Mo [No. 229], molybdenum vacancy at the edge dislocation with b = 1/2⟨111⟩, b = 1/2⟨111⟩, ξ ∥ ⟨112⟩, (110) glide plane, defect repeated periodically every 7.7 Å along the line; DFT-PBEsol; distance of its best site from the core's centre 0.7 Å
Ir [No. 225], iridium vacancy at the edge dislocation with b = 1/2⟨110⟩, b = 1/2⟨110⟩, ξ ∥ ⟨112⟩, (111) glide plane, defect repeated periodically every 9.4 Å along the line; DFT-PBEsol; distance of its best site from the core's centre 2.9 Å; excess Voronoi volume of its best site in the clean core -1.8 %